Within r2SCAN meta-GGA, Hf_Ta^0 (site 1 of 3) in HfTa5Mo6 in Immm (periodic cell with 24 atoms) is found to have a mean outward shift of the defect site's first shell of neighbours of 0.035 Å and a largest shift of a host atom of 0.036 Å. Within r2SCAN meta-GGA, a neutral Nb-on-Ga antisite in Nb6AlGa in Pm-3 (32-atom cell) is found to have a mean outward shift of the defect site's first shell of neighbours of 0.019 Å and a largest shift of a host atom of 0.044 Å. Within r2SCAN meta-GGA, a neutral Zn vacancy in chalcopyrite ZnGeSb2 in I-42d (32-atom cell) is found to have a mean outward shift of the defect site's first shell of neighbours of -0.268 Å and a largest shift of a host atom of 0.278 Å. Within r2SCAN meta-GGA, v_Fe^0 (site 2 of 2) in Fe3Co5 in R-3m (periodic cell with 32 atoms) is found to have a mean outward shift of the defect site's first shell of neighbours of -0.022 Å and a largest shift of a host atom of 0.036 Å. Within r2SCAN meta-GGA, v_Pd^0 (site 2 of 4) in Ca2MnPd9 in P4/mmm (periodic cell with 24 atoms) is found to have a mean outward shift of the defect site's first shell of neighbours of -0.025 Å and a largest shift of a host atom of 0.179 Å. Within r2SCAN meta-GGA, a neutral Nb-on-Te antisite in Ag3NbSe2Te2 in Cmm2 (32-atom cell) is found to have a mean outward shift of the defect site's first shell of neighbours of -0.595 Å and a largest shift of a host atom of 1.770 Å. Within r2SCAN meta-GGA, a neutral Pt vacancy (8-fold site) in YPt3Ga4 in P4/mmm (32-atom cell) is found to have a mean outward shift of the defect site's first shell of neighbours of -0.165 Å and a largest shift of a host atom of 0.169 Å. A neutral S-on-Bi antisite in SrBiBS4 in P-1 (28-atom cell) was studied in r2SCAN meta-GGA, where its mean outward shift of the defect site's first shell of neighbours equals -0.126 Å and its largest shift of a host atom equals 0.431 Å. A neutral Fe-on-Mn antisite in MnFeB2 in Amm2 (24-atom cell) was studied in r2SCAN meta-GGA, where its mean outward shift of the defect site's first shell of neighbours equals -0.002 Å and its largest shift of a host atom equals 0.008 Å. A neutral Pb vacancy (next to 3 S and 3 Se) in Pb3SSe2 in P21/m (24-atom cell) was studied in r2SCAN meta-GGA, where its mean outward shift of the defect site's first shell of neighbours equals 0.109 Å and its largest shift of a host atom equals 0.177 Å. Within r2SCAN meta-GGA, v_Pd^0 (next to 12 Pd) in RuPd7 in Fm-3m (periodic cell with 32 atoms) is found to have a mean outward shift of the defect site's first shell of neighbours of -0.041 Å and a largest shift of a host atom of 0.041 Å. Within r2SCAN meta-GGA, v_B^0 (site 1 of 2) in Ba2YB2O6Cl in P2_1/m (periodic cell with 48 atoms) is found to have a mean outward shift of the defect site's first shell of neighbours of -0.043 Å and a largest shift of a host atom of 0.589 Å. La_In^0 in La3Rh2In3 in P31m (periodic cell with 24 atoms) was studied in r2SCAN meta-GGA, where its mean outward shift of the defect site's first shell of neighbours equals 0.076 Å and its largest shift of a host atom equals 0.211 Å. V_Au^0 in Ba3Au in Cmcm (periodic cell with 24 atoms) was studied in r2SCAN meta-GGA, where its mean outward shift of the defect site's first shell of neighbours equals 0.060 Å and its largest shift of a host atom equals 0.087 Å. Ti_Zr^0 (site 1 of 2) in MgZrTiO5 in Cm (periodic cell with 48 atoms) was studied in r2SCAN meta-GGA, where its mean outward shift of the defect site's first shell of neighbours equals -0.088 Å and its largest shift of a host atom equals 0.166 Å. Fe_Si^0 (3-fold site) in LaFeSi2 in P2_1/m (periodic cell with 32 atoms) was studied in r2SCAN meta-GGA (remark: doubtful), where its mean outward shift of the defect site's first shell of neighbours equals -0.051 Å and its largest shift of a host atom equals 0.107 Å. V_Mo^0 in NbMoNi2Al4 in P-4m2 (periodic cell with 32 atoms) was studied in r2SCAN meta-GGA, where its mean outward shift of the defect site's first shell of neighbours equals -0.060 Å and its largest shift of a host atom equals 0.188 Å. Within DFT (PBEsol), v_O^0 (next to 3 Fe and 1 Zn) in MnZnFe4O8 in F-43m (periodic cell with 28 atoms) is found to have a mean outward shift of the defect site's first shell of neighbours of -0.213 Å and a largest shift of a host atom of 0.506 Å. Within r2SCAN meta-GGA, v_Se^0 in SrScAgSSe2 in Cmcm (periodic cell with 36 atoms) is found to have a mean outward shift of the defect site's first shell of neighbours of -0.245 Å and a largest shift of a host atom of 0.875 Å. A neutral La vacancy (next to 2 Po and 4 Te) in La4PoTe3 in Pm-3m (32-atom cell) was studied in r2SCAN meta-GGA, where its mean outward shift of the defect site's first shell of neighbours equals -0.075 Å and its largest shift of a host atom equals 0.170 Å. Within r2SCAN meta-GGA, v_Te^0 in AuBi2Te in R-3m (periodic cell with 28 atoms) is found to have a mean outward shift of the defect site's first shell of neighbours of -0.433 Å and a largest shift of a host atom of 0.762 Å. Within r2SCAN meta-GGA, Te_Se^0 in ordered PbSe0.5Te0.5 in Pmmn (periodic cell with 32 atoms) is found to have a mean outward shift of the defect site's first shell of neighbours of 0.098 Å and a largest shift of a host atom of 0.126 Å. V_S^0 (site 1 of 2) in In3TeSeS in P3m1 (periodic cell with 36 atoms) was studied in r²SCAN+D3(BJ), where its mean outward shift of the defect site's first shell of neighbours equals -0.291 Å and its largest shift of a host atom equals 0.294 Å. Within r2SCAN meta-GGA, v_Zr^0 (site 3 of 3) in ordered Zr1.5Ti0.5NbN3 in P1 (periodic cell with 24 atoms) is found to have a mean outward shift of the defect site's first shell of neighbours of 0.081 Å and a largest shift of a host atom of 0.124 Å.